## AuCuCe2O2S2 in P2_1/m
DFT-PBEsol results
average Au-site bond length (6 nearest neighbors): 2.704 Å